First-principles data

Compound, Case, experiment, Theory, Conduction band minimum below the vacuum level [eV]
chalcopyrite copper indium selenide(110) slab, thickness t = 8.2 Å, "CuInSe2 (chalcopyrite, I-42d): electron affinity 4.58 eV (300 K)", LDA, 4.67